Calculated properties

| Crystal | Symmetry | System | Method | Remark | Result |
|---|---|---|---|---|---|
| Ni3Ti-type HfPt$_{3}$ | - | n-type conduction | r²SCAN with spin–orbit coupling | The undoped crystal's own electrons and holes change the coefficient by 10 μV/K or more up to 10²¹ per cm³ at 300 K, up to 10²¹ at 600 K and up to 10²¹ at 900 K, and the second set's often at heavier doping and lower temperature too. Those values hang on the overlap, and on giving electrons and holes the same relaxation time. HSE06 gives these bands no gap | highest power factor over relaxation time (300 K) 0.46 ×10¹⁰ W/(m K² s); highest power factor over relaxation time (600 K) 1.4 ×10¹⁰ W/(m K² s); highest power factor over relaxation time (900 K) 1.8 ×10¹⁰ W/(m K² s) |
| BaSe$_{2}$S | P$\bar{4}$2$_{1}$m, No. 113 | p-type carriers | r²SCAN with spin–orbit coupling | The undoped crystal's own electrons and holes change the coefficient by 10 μV/K or more up to 10¹⁸ per cm³ at 900 K, and the second set's often at heavier doping and lower temperature too. Those values hang on the gap, and on giving electrons and holes the same relaxation time. r2SCAN usually makes a gap too narrow. HSE06 gives these bands a gap of 1.86 eV | highest power factor over relaxation time (300 K) 21 ×10¹⁰ W/(m K² s); highest power factor over relaxation time (600 K) 46 ×10¹⁰ W/(m K² s); highest power factor over relaxation time (900 K) 56 ×10¹⁰ W/(m K² s) |
| BaAgBiSe$_{3}$ | P2$_{1}$/m, No. 11 | n-type conduction | HSE06 with spin–orbit coupling | - | highest power factor over relaxation time (300 K) 6.0 ×10¹⁰ W/(m K² s); highest power factor over relaxation time (600 K) 12 ×10¹⁰ W/(m K² s); highest power factor over relaxation time (900 K) 16 ×10¹⁰ W/(m K² s) |
| ZnBeSe$_{2}$ | P$\bar{4}$m2, No. 115 | n-type conduction | r²SCAN with spin–orbit coupling | - | highest power factor over relaxation time (with a coefficient of at least 100 microvolt per K, 300 K) 7.5 ×10¹⁰ W/(m K² s); highest power factor over relaxation time (with a coefficient of at least 100 microvolt per K, 600 K) 39 ×10¹⁰ W/(m K² s) |